Computed values

rev-vdW-DF2 gives CH2CHCHCH2* → CH2CHCHCH* + H* on Ir(100) (remark: this method missed its lab check) an Ea from the adsorbed reactant of 0.37 eV and an apparent activation energy relative to the gas-phase reactant of -2.68 eV.